Simulation summary

Ti4NbN4 in Cm by r2SCAN -> bulk modulus 251 GPa
Hg2SbOF6 in Fd-3m by r2SCAN+rVV10 -> V/N 14.5 Å^3/atom
RbKTiMoN$_4$ in Pca2$_1$ by r2SCAN -> G 33 GPa, elastic modulus 84 GPa
TbScSe$_2$(01$\bar{1}$1) surface in P$\bar{3}$m1 by r2SCAN -> surface energy γ 0.98 J/m²
BiAuTe$_2$ in R3m by PBEsol -> formation energy -0.06 eV atom⁻¹
Rh$_8$ZnSi$_3$(013) surface in Pm by r2SCAN -> surface energy γ 2.02 J/m²
Tl$_8$Al$_6$Si$_6$O$_{24}$ClF(100) surface in P23 by r2SCAN (remark: may be polar) -> surface energy γ 1.15 J/m²
Pb4Cu2Se5 in P-3m1 by r2SCAN -> V/N 25.6 Å^3/atom
LiCaTiTaO$_6$ in R3 by r2SCAN with the gap of HSE06, with independent particles -> film extinction coefficient at 365 nm 0.00, n$_{film}$(365 nm) 2.30
MgZn2As2 in I41/acd by r2SCAN+rVV10 -> magnetization M 0.00 μ_B/atom
Ca2FeOsO6 in Pna21 by r2SCAN+U -> G 81 GPa, elastic modulus 210 GPa
KInGe3Si2 in Cmc21 by r2SCAN -> calculated E$_{gap}$ 0.00 eV